Computed values

| Compound | Symmetry | System | Theory | Remark | Highest Γ-point phonon frequency [cm^-1] |
|---|---|---|---|---|---|
| SbO2IF8 | P21/c | at p = 2 GPa | PET-MAD-S 1.6+D3(BJ) (machine-learned potential) | without LO-TO splitting | 840 |
| CuAlF6 | R-3 | - | SevenNet-l3i5 (machine-learned potential) | without LO-TO splitting | 571 |